Calculated properties

At the r2SCAN level, Ag2CuTaS4 in P-42m shows a calculated VBM–CBM gap of 2.07 eV.

At the HSE06 level, Ge3SiO8 in P3221 shows a calculated VBM–CBM gap of 5.86 eV.

At the DD-r2SCANH with spin-orbit coupling level, Ag15Hg(AsO4)(SO4)3Te4 in #146 shows a calculated VBM–CBM gap of 1.26 eV.

At the HSE06 level, beta-GeS2 in P21/c shows a calculated VBM–CBM gap of 3.47 eV. Measurements on GeS2 (amorphous) find an optical gap of 3.07 eV (298 K, Tauc gap).

According to HSE06, TlVO3 in P21/m has a calculated VBM–CBM gap of 2.87 eV.

At the HSE06 level, MnTiTa13W13O77 in #146 shows a calculated VBM–CBM gap of 2.46 eV.

According to PBE0, Ba23Sr6NiO30 in P1 has a calculated VBM–CBM gap of 4.32 eV.

According to HSE06, barium terbium oxide (BaTb2O4) in #62 (remark: 4f levels left out) has a calculated VBM–CBM gap of 4.72 eV.

According to HSE06, Be3Ga4AlSi3BN12 in Pc has a calculated VBM–CBM gap of 5.63 eV.

According to r2SCAN+rVV10, Ra4SnAs4 in P42/nmc has a calculated VBM–CBM gap of 0.59 eV.

According to r2SCAN, Pd2PtAl6 in I4/mcm has a calculated VBM–CBM gap of 0.00 eV.

At the r2SCAN level, Ta2Ni23CuIn4Te4 in #38 shows a calculated VBM–CBM gap of 0.00 eV.

According to r2SCAN, barium zinc selenide (BaZnSe2) in #122 has a calculated VBM–CBM gap of 2.07 eV.

According to HSE06, Na4Sn3GeP4 in R3m has a calculated VBM–CBM gap of 0.96 eV.

At the HSE06 with spin-orbit coupling level, silver zinc gallium telluride (AgZnGaTe3) in #8 shows a calculated VBM–CBM gap of 0.83 eV.

At the HSE06 level, Y3GeSi4 in #38 shows a calculated VBM–CBM gap of 0.00 eV.